DFT results

We ran rev-vdW-DF2 on InB3N2As2 in P-6m2 and found that its ρ is 3.844 g cm⁻³, its nearest-neighbor distance averaged over all atoms is 2.146 angstrom, its a-axis lattice constant is 3.709 angstrom, its length of lattice vector c is 11.79 angstrom and its mean distance between the indium site and the 5 closest atoms is 2.328 angstrom.
We ran hybrid DFT (HSE06) on NiMoF6 in R-3 and found that its V/N is 14 Å³/atom.
When CsRbH2 in P4/mmm is calculated with DFT (r2SCAN) (remark: doubtful: it includes the strain energy of another functional's geometry), the formation energy is -0.2 eV atom⁻¹.
When W2Mo2CrN5 in P3m1 (+0.75% uniaxial strain along [0001]) is calculated with DFT-PBEsol, the DOS within ~0.2 eV of EF is 0.621 states/eV per atom, the strain-induced change in total energy is 1.050 meV atom⁻¹ and the uniaxial stress σ (positive in tension) is 5.054 GPa.
We ran rVV10 on NiS2 in P63mc and found that its DOS within ~0.2 eV of EF is 0.386 states/eV per atom, its GH is 22.95 GPa, its aggregate Young's modulus Y (VRH) is 60.66 GPa, its stiffness matrix element C11 is 165.7 GPa, its stiffness matrix element C12 is 63.67 GPa and its stiffness matrix element C13 is 26.97 GPa.
We ran LAK on SnBiO4 in I-4m2 and found that its DOS within ~0.2 eV of EF is 0.254 states/eV per atom.
We ran DFT (r2SCAN) on NiPd3InBi in P3m1 and found that its V/N is 17 Å³/atom.
We ran PBE0@PBE on ordered Sr0.5Ca0.5HfO3 in I-42m and found that its calculated bandgap is 6.8 eV.
We ran DFT-PBEsol on ordered Cs0.5K0.5TlSe2 in I4 and found that its energy per atom referenced to the I422-ordered phase with 100% unlike pairs is -2.570 meV atom⁻¹.
We ran HSE06+D3(BJ) on C4H9N7 in P2_1/m (pressurized to 8 GPa) (remark: doubtful) and found that its hole eff. mass (directional harmonic avg.) is 3.807 m_e.
We ran SCAN on TiW2Al6 in C222 (pressurized to 9 GPa) and found that its DOS within ~0.2 eV of EF is 0.756 states/eV per atom.
When ordered Sn0.25Ge0.75S0.25Se0.75 in I4mm is calculated with BLYP, the calculated bandgap is 0.6 eV.